Crystal & Space group & System & Functional & Remark & Highest Γ-point phonon frequency [cm-1] \\
\hline
Pb2HfTiO6 & P4/mmm & - & MACE-MPA-0 (machine-learned potential) & without LO-TO splitting & 718 \\
Ga2AlAs3 & Imm2 & +4.5% biaxial strain in the (001) plane, other dimensions held & DFT (PBEsol) & without LO-TO splitting & 316 \\
Ge2SSe & - & sheet, +2% biaxial strain in its plane & SevenNet-l3i5 (machine-learned potential) & without LO-TO splitting & 271 \\
B2 MgLa & #221 & -2% biaxial strain in the (001) plane & PET-OMAD-S (machine-learned potential) & without LO-TO splitting & 192 \\
hexagonal AgAl5Cu & #187 & - & SevenNet-0 (machine-learned potential) & without LO-TO splitting & 312 \\
WNb & Pm-3m & - & PET-MAD-S 1.6 (machine-learned potential) & without LO-TO splitting & 187 \\
tetragonal In2PAs & #115 & at 1 GPa & DFT (PBE) & without LO-TO splitting & 288 \\
cubic MgSc & #221 & - & vdW-DF-cx & without LO-TO splitting & 272 \\